| Compound | Space group | Case | Functional | Result |
|---|---|---|---|---|
| Ru3IrGa3Si2 | I4mm | (001) surface, slab: large | r²SCAN | meta-GGA (r2SCAN) adsorption energy for *H -0.31 eV; *CO adsorption energy ΔE from r2SCAN -1.09 eV; ΔE(H*) − ΔE(CO*) computed with r2SCAN 0.78 eV |
| LaAg$_2$Cd$_8$In | I4$_1$/amd, tetragonal | (210)-oriented surface, slab: large | r²SCAN | meta-GGA (r2SCAN) adsorption energy for *H -0.16 eV |
| FeSi-type PtGa | - | (100)-oriented surface | r²SCAN | meta-GGA (r2SCAN) adsorption energy for *H -0.25 eV; meta-GGA (r2SCAN) adsorption energy for *S -0.81 eV; E$_{ads}$(H) − E$_{ads}$(S) (r2SCAN) 0.56 eV |
| Ni4Zn3Sn | Pmmn | (001) surface, slab: large | r²SCAN | meta-GGA (r2SCAN) adsorption energy for *H -0.59 eV; meta-GGA (r2SCAN) adsorption energy for *O 0.51 eV; E$_{ads}$(H) − E$_{ads}$(O) (r2SCAN) -1.09 eV |
| Ni$_2$CuIn$_6$ | I4/mmm, tetragonal | (103)-oriented surface, slab: large | r²SCAN | meta-GGA (r2SCAN) adsorption energy for *H -0.24 eV; *CO adsorption energy ΔE from r2SCAN -1.36 eV; ΔE(H*) − ΔE(CO*) computed with r2SCAN 1.13 eV |
| CrOs$_2$Ir$_4$ | P6$_3$/mmc, hexagonal | (0001)-oriented surface, slab: large | r²SCAN | meta-GGA (r2SCAN) adsorption energy for *H -0.58 eV; meta-GGA (r2SCAN) adsorption energy for *O -0.34 eV; E$_{ads}$(H) − E$_{ads}$(O) (r2SCAN) -0.24 eV |
| NiPd7 | Fm-3m | (111) surface | r²SCAN | meta-GGA (r2SCAN) adsorption energy for *H -0.64 eV; meta-GGA (r2SCAN) adsorption energy for *S -1.83 eV; E$_{ads}$(H) − E$_{ads}$(S) (r2SCAN) 1.18 eV |
| NiB | Cmcm | (111) surface, slab: large | r²SCAN | meta-GGA (r2SCAN) adsorption energy for *H -0.40 eV; *CH$_3$ adsorption energy ΔE from r2SCAN 0.06 eV; ΔE(H*) − ΔE(CH$_3$*) computed with r2SCAN -0.46 eV |
| Ni$_3$InSn$_4$Sb | P$\bar{3}$m1, trigonal | (0001)-oriented surface, slab: large | r²SCAN | meta-GGA (r2SCAN) adsorption energy for *H 0.21 eV; *CO adsorption energy ΔE from r2SCAN -0.82 eV; ΔE(H*) − ΔE(CO*) computed with r2SCAN 1.03 eV |
| In$_{32}$GeBi$_{30}$Te | P4mm, tetragonal | (001)-oriented surface, slab: large | r²SCAN | meta-GGA (r2SCAN) adsorption energy for *H -0.32 eV; meta-GGA (r2SCAN) adsorption energy for *Cl -0.94 eV; E$_{ads}$(H) − E$_{ads}$(Cl) (r2SCAN) 0.62 eV |
| SrCu$_9$Al$_4$ | R3c, rhombohedral | - | r²SCAN | meta-GGA (r2SCAN) adsorption energy for *H -0.54 eV |
| NbIr$_4$Zn$_3$ | C2/m, monoclinic | (010)-oriented surface | r²SCAN | meta-GGA (r2SCAN) adsorption energy for *H -0.81 eV |
| Cu$_{11}$O$_3$ | Cmme, orthorhombic | (010)-oriented surface | r²SCAN | meta-GGA (r2SCAN) adsorption energy for *H -1.88 eV; meta-GGA (r2SCAN) adsorption energy for *O 0.35 eV; E$_{ads}$(H) − E$_{ads}$(O) (r2SCAN) -2.24 eV |
| Hf2Zr6C5O4 | C2/m | (20-1) surface, slab: large | r²SCAN | meta-GGA (r2SCAN) adsorption energy for *H 0.11 eV |
| Ni6CdZnB4 | Cm | (001) surface | r²SCAN | meta-GGA (r2SCAN) adsorption energy for *H -0.36 eV; *CH$_3$ adsorption energy ΔE from r2SCAN 0.45 eV; ΔE(H*) − ΔE(CH$_3$*) computed with r2SCAN -0.81 eV |
| Ni$_3$Ir$_2$Zn$_4$GeSb | P3m1, trigonal | (0001)-oriented surface | r²SCAN | meta-GGA (r2SCAN) adsorption energy for *H -0.17 eV; *CO adsorption energy ΔE from r2SCAN -1.05 eV; ΔE(H*) − ΔE(CO*) computed with r2SCAN 0.88 eV |